DFT results

formula	space group	case	observed	functional	remark	result
RbMnO2	P-1, triclinic	neutral O monovacancy (V_O) (site 4 of 6), 24-atom supercell	-	DD-r2SCANH	not the ground state; doubtful: the run may have ended in a false, metastable or unconverged electronic or spin state	computed largest energy gap near the Fermi level 2.249 eV; computed gap between the highest occupied and lowest unoccupied levels 2.249 eV
(010) monoclinic ScOF surface	-	film thickness 7.7 Å	-	HSE03	-	CBM depth below vacuum 1.24 eV
BaAuSbTe3	P2_1/m, monoclinic	substitutional Bi on the Te site (Bi_Te) (next to 1 Au and 2 Sb), 1 of 12 replaced	-	r2SCAN	doubtful: the cells may differ in a second way, such as a distortion that only some of them made, so their differences needn't come from the stated change	unit-cell parameter c 10.27 Å; average distance from the dopant site to its 3 nearest neighbors 2.927 Å; atomic volume change ΔΩ/Ω0 3.363 %
(100) VCo2NiSi5 surface	Imm2, orthorhombic	film thickness 3.7 Å	-	PBEsol	-	electronic density of states near the Fermi level (within about 0.2 eV) 0.494 states/eV per atom
MgHg2Zn3Te6	P3m1, trigonal	substitutional Al on the Hg site (Al_Hg) (site 2 of 2), 1 of 8 replaced	-	HSE06	doubtful: it includes the strain energy of another functional's geometry	ΔE_sub 0.41 eV
Li2MnTeO6	C2, monoclinic	-	-	SevenNet-0+D3(BJ) (machine-learned potential)	-	average volume per atom 10.8 Å3/atom
Zn2GeTe4	I-42m	(101) surface, 10.6 Å film	-	HSEsol	-	computed E_gap 1.75 eV
Sc4SbTe3	I4/mmm, tetragonal	-	-	r2SCAN	-	electronic density of states near the Fermi level (within about 0.2 eV) 0.635 states/eV per atom
Ti3SiCN	P-3m1, trigonal	neutral C monovacancy (V_C), relative to the pure elements, supercell of 48 atoms	-	HSE06	doubtful: it includes the strain energy of another functional's geometry	defect formation enthalpy ΔHf 2.55 eV
CuAl7	Fm-3m	Ag substituting for Cu, 12.5% Ag	-	r2SCAN	-	lattice parameter along the a axis 7.894 Å; average distance from the dopant site to its 12 nearest neighbors 2.845 Å; atomic volume change ΔΩ/Ω0 0.651 %
Ba2Au3	R-3m, rhombohedral	neutral Ba monovacancy (V_Ba), supercell of 35 atoms, under gold-rich conditions	-	PBEsol	-	defect formation enthalpy ΔHf 1.45 eV
Nb2MnPd	P4/mmm	-	-	r2SCAN	-	E_f -0.09 eV per atom
SrCaRuH6	F-43m, cubic	-	-	SevenNet-0 (machine-learned potential)	-	E_f -0.63 eV per atom
ScOCl	Pmmn	sheet, 2 layers	-	HSE06+D3	-	computed direct band gap 6.054 eV
(010) ScHf5C6 surface	C2/m, monoclinic	film thickness 14.7 Å	-	EV93	-	work function Φ 3.27 eV
La8Pt2Se2Te3S	C2/m, monoclinic	-	-	PET-MAD-S 1.6 (machine-learned potential)	-	polycrystalline shear wave velocity 1.954 km s⁻¹; ΘD (elastic) 208.6 K
(001) Sr2Ag surface	Pnma, orthorhombic	film thickness 11.1 Å	-	LDA	-	electronic density of states near the Fermi level (within about 0.2 eV) 0.638 states/eV per atom
(11-20) SrPdTe surface	P-6m2, hexagonal	film thickness 6.9 Å	-	r2SCAN	-	ionization potential (IP) 4.00 eV
ZnAl3	P4/mmm	(110) surface, 10.0 Å film	-	WC	-	work function Φ 4.40 eV
Zr8MoWGe6	I-42m, tetragonal	-	-	r2SCAN+rVV10	-	E_f -0.77 eV per atom
Mn3B4	Immm	-	formation enthalpy -236.4 kJ/mol, or -0.35 eV/atom (orthorhombic, 298 K)	PBEsol	-	E_f -0.46 eV per atom
CaGaI3	C2/m	neutral Ca vacancy, 30-atom cell	-	PBEsol	doubtful	computed largest energy gap near the Fermi level 1.523 eV
(010) LiP surface	P2_1/c, monoclinic	film thickness 7.4 Å	-	PBEsol	-	E_surf 0.80 J m⁻²
WTiMo2Te8	P-6m2, hexagonal	-	-	HSE06	-	electronic density of states near the Fermi level (within about 0.4 eV) 0.115 states/eV per atom
Hf2N2Se	Immm	(010) surface, 12.3 Å film	-	HSE06	-	computed direct band gap 3.321 eV
Fr2Ag4Cu2TeS3	Cm, monoclinic	-	-	HSE06	-	average volume per atom 34.8 Å3/atom
(001) Sc2InN surface	Cmcm, orthorhombic	film thickness 4.5 Å	-	HSE12	-	electronic density of states near the Fermi level (within about 0.2 eV) 0.308 states/eV per atom
La2ZnN2	I4/mmm, tetragonal	substitutional Al on the Zn site (Al_Zn), 1 of 5 replaced	-	HSE06	-	electronic density of states near the Fermi level (within about 0.4 eV) 0.195 states/eV per atom
Li4OBr2	I4/mmm, tetragonal	-	-	PBEsol	-	computed E_gap 4.55 eV
NaGeSb	P6_3mc, hexagonal	-	-	PBEsol0	doubtful	computed largest energy gap near the Fermi level 0.976 eV; computed gap between the highest occupied and lowest unoccupied levels 0.976 eV
A15 Cr3Ge	-	substitutional Pd on the Ge site (Pd_Ge), dopant: Pd, 25%	-	PBEsol	-	electronic density of states near the Fermi level (within about 0.4 eV) 0.834 states/eV per atom
(001) Sc3MnC3 surface	Cmcm, orthorhombic	film thickness 4.7 Å	-	PET-OMat-S (machine-learned potential)	-	E_surf 1.27 J m⁻²